Calculated properties

[PBEsol ΔSCF on r2SCAN geometries] wurtzite beryllium oxide, H interstitial (H_i), charge -1, atom: Be with 1 H at 1.43 Å and 4 O at 1.68 to 1.85 Å, 1.4 Å from the defect (remark: such values missed their lab check, which had only other elements): Be 1s BE shift vs. pristine crystal = -0.90 eV